Simulation summary

Q: What does r2SCAN molecular dynamics give for the recoil ejection of SiCl from the surface of H-terminated Si₀.₅Ge₀.₅(100)-(2×1) (one H per dimer atom) after addition of 0.8 HCl per nm² (Si at z_top − 1.93 Å (z_top = highest atom), SiCl kicked as one unit along the outward normal, bonded to the surface via 1 Si-Si and 2 Si-Ge, A = 1.22 nm², T = 0 K, 8.763 eV recoil, single trajectory)?
A: The vertical displacement of SiCl at 118.64 fs is 3.53 Å, the vertical displacement of SiCl at 147.24 fs is 4.00 Å and the vertical displacement of SiCl at 182.44 fs is 4.53 Å.

Task: estimate the HSE06 on r2SCAN geometries result for an O atom (neighbours Ga at 1.87 Å (which has 4 O), Ga at 1.91 Å (4 O), In at 2.33 Å (6 O), In at 2.37 Å (7 O); 3.96 Å from the defect) at an O vacancy (charge 0; the missing O was bonded to 3 In and 1 Ga; nearest metals In at 2.0 Å, In at 2.1 Å, In at 2.1 Å, Ga at 2.3 Å and Ga at 4.0 Å) in non-crystalline In-Ga oxide of metal composition In:Ga = 2:1 (remark: such values missed their lab check; a learned potential made the glass; it may ionize in a larger cell).
Answer: electric quadrupole coupling constant C_Q of the O-17 nucleus -4.06 MHz and electric field gradient asymmetry parameter 0.15